Within the study of a defect in DD-RSH-CAM (with r²SCAN+rVV10's lattice and size correction), the Oᵢ defect in stibnite-type bismuth(III) sulfide is found to have a defect's donor level by DD-RSH-CAM, below the conduction-band bottom of 0.97 eV, a defect's acceptor level by DD-RSH-CAM, above the valence-band top of 1.24 eV and a defect's deepest level by DD-RSH-CAM, from the nearer band edge of 0.97 eV. The B_C defect in calcite-type magnesium carbonate was studied in the study of a defect in DD-RSH-CAM (with r²SCAN+rVV10's lattice and size correction), where its defect's donor level by DD-RSH-CAM, below the conduction-band bottom equals 8.80 eV, its defect's acceptor level by DD-RSH-CAM, above the valence-band top equals 3.46 eV and its defect's deepest level by DD-RSH-CAM, from the nearer band edge equals 3.46 eV. The Ni_Zn defect in Bi₂ZnO₅ [Pbca] was studied in the study of a defect in DD-RSH-CAM (with r²SCAN's lattice and size correction), where its defect's donor level by DD-RSH-CAM, below the conduction-band bottom equals 1.72 eV and its defect's deepest level by DD-RSH-CAM, from the nearer band edge equals 0.46 eV. As on Mo's site in HfMo2O8 [P-31c] was studied in the study of a defect in DD-RSH-CAM (with r²SCAN+rVV10's lattice and size correction), where its defect's donor level by DD-RSH-CAM, below the conduction-band bottom equals 4.11 eV, its defect's acceptor level by DD-RSH-CAM, above the valence-band top equals 3.18 eV and its defect's deepest level by DD-RSH-CAM, from the nearer band edge equals 3.18 eV. Within the study of a defect in DD-RSH-CAM (with r²SCAN's lattice and size correction), the Ni_Al defect in sapphire (aluminum oxide) is found to have a defect's donor level by DD-RSH-CAM, below the conduction-band bottom of 8.66 eV, a defect's acceptor level by DD-RSH-CAM, above the valence-band top of 2.30 eV and a defect's deepest level by DD-RSH-CAM, from the nearer band edge of 2.30 eV. Mg vacancy in MgAl2Se4 [R-3m] was studied in the study of a defect in DD-RSH-CAM (in r²SCAN+rVV10's lattice), where its defect's donor level by DD-RSH-CAM, below the conduction-band bottom equals 1.81 eV, its defect's acceptor level by DD-RSH-CAM, above the valence-band top equals 0.93 eV and its defect's deepest level by DD-RSH-CAM, from the nearer band edge equals 1.33 eV. The Cᵢ defect in Ag₃InGa₂Se₆ [I4̄] was studied in the study of a defect in DD-RSH-CAM (with r²SCAN+rVV10's lattice and size correction), where its defect's donor level by DD-RSH-CAM, below the conduction-band bottom equals 1.19 eV and its defect's deepest level by DD-RSH-CAM, from the nearer band edge equals 0.58 eV. The Cuᵢ defect in GaAlP₂ [P4̄m2] was studied in a hydrogen-like model (on r²SCAN's band mass) (remark: a hydrogen-like estimate), where its defect's donor level by DD-RSH-CAM, below the conduction-band bottom equals 0.07 eV and its defect's deepest level by DD-RSH-CAM, from the nearer band edge equals 0.07 eV. The Zn_Ag defect in Ag₂CdSnSe₃S [Cm] was studied in a hydrogen-like model (on r²SCAN+rVV10's band mass) (remark: a hydrogen-like estimate), where its defect's donor level by DD-RSH-CAM, below the conduction-band bottom equals 0.01 eV and its defect's deepest level by DD-RSH-CAM, from the nearer band edge equals 0.01 eV. The Co_Zn defect in indium gallium zinc oxide (ZnInGaO₄) [R3m] was studied in the study of a defect in DD-RSH-CAM (in r²SCAN's lattice), where its defect's donor level by DD-RSH-CAM, below the conduction-band bottom equals 2.03 eV and its defect's deepest level by DD-RSH-CAM, from the nearer band edge equals 2.03 eV. Ag on Ca's site in calcium-ferrite-type CaGa2O4 [Pnma] was studied in the study of a defect in DD-RSH-CAM (with r²SCAN's lattice and size correction), where its defect's donor level by DD-RSH-CAM, below the conduction-band bottom equals 4.45 eV, its defect's acceptor level by DD-RSH-CAM, above the valence-band top equals 2.26 eV and its defect's deepest level by DD-RSH-CAM, from the nearer band edge equals 2.26 eV. Within a hydrogen-like model (on r²SCAN+rVV10's band mass), Sn on Hg's site in MgHgSn2As4 [I-4] (remark: a hydrogen-like estimate) is found to have a defect's donor level by DD-RSH-CAM, below the conduction-band bottom of 0.00 eV and a defect's deepest level by DD-RSH-CAM, from the nearer band edge of 0.01 eV. Hg on Al's site in Ga2Al4O8(O2) [Pnnm] was studied in the study of a defect in DD-RSH-CAM (in r²SCAN's lattice), where its defect's donor level by DD-RSH-CAM, below the conduction-band bottom equals 5.73 eV, its defect's acceptor level by DD-RSH-CAM, above the valence-band top equals 3.40 eV and its defect's deepest level by DD-RSH-CAM, from the nearer band edge equals 3.40 eV. Within the study of a defect in DD-RSH-CAM (with r²SCAN+rVV10's lattice and size correction), the As_S defect in N₂SeS₂O₂ [C2/c] is found to have a defect's donor level by DD-RSH-CAM, below the conduction-band bottom of 2.73 eV, a defect's acceptor level by DD-RSH-CAM, above the valence-band top of 1.87 eV and a defect's deepest level by DD-RSH-CAM, from the nearer band edge of 1.76 eV. The Mg_Hf defect in monoclinic hafnia [P2₁/c] was studied in the study of a defect in DD-RSH-CAM (with r²SCAN's lattice and size correction), where its defect's donor level by DD-RSH-CAM, below the conduction-band bottom equals 5.26 eV, its defect's acceptor level by DD-RSH-CAM, above the valence-band top equals 2.00 eV and its defect's deepest level by DD-RSH-CAM, from the nearer band edge equals 2.00 eV. Within the study of a defect in DD-RSH-CAM (with r²SCAN's lattice and size correction), interstitial P in Ga8As7P [F-43m] is found to have a defect's donor level by DD-RSH-CAM, below the conduction-band bottom of 1.27 eV, a defect's acceptor level by DD-RSH-CAM, above the valence-band top of 0.81 eV and a defect's deepest level by DD-RSH-CAM, from the nearer band edge of 0.81 eV.